Computed values

formula & space group & method & remark & calculated electronic band gap [eV] \\
\hline
rhombohedral KNdTe2 & R-3m, rhombohedral & an optimally tuned hybrid & 4f levels left out & 2.47 \\
monoclinic Cu6Cd5PtAl6S18 & Cm, monoclinic & r2SCANh & - & 0.84 \\
tetragonal HgBe3Te4 & P-4m2, tetragonal & HSE & - & 1.60 \\
CuMg22InMo8N32 & Cm & r2SCANh & - & 2.24 \\